LDA gives MgHg3SSe3 [P3m1] an atomic volume of 26 Å³ per atom.
LDA predicts that a sheet of WReSeS3 (+2% uniaxial strain along a shortest lattice vector) (remark: doubtful) has a work function Φ of 4.2 eV.
LAK predicts that Rh2Al3 [I4/mmm] has a density of states within about 0.2 eV of the Fermi energy of 0.571 states/eV per atom.
r2SCAN predicts that PdPt5 [C2/m] (-1.5% uniaxial strain along [010]) has a d_max from Pt to its first coordination shell of 2.815 Å and an average lateral strain of 0.560 %.
LDA gives Hf2Ti2BiSb [I4mm] (remark: doubtful: it includes the strain energy of another functional's geometry) a formation enthalpy of -0.3 eV/atom.
HISS gives La2Pt8NiPd [P-6m2] a density of states within about 0.4 eV of the Fermi energy of 0.522 states/eV per atom.
PBEsol gives Sr2Zn2GeSn [P-6m2] an atomic volume of 26 Å³ per atom.
r2SCAN+D3(BJ) gives C14H4S12 [P-1] (+1.2% biaxial strain in the (010) plane) a calculated lowest direct band-gap energy E_dir of 1.238 eV.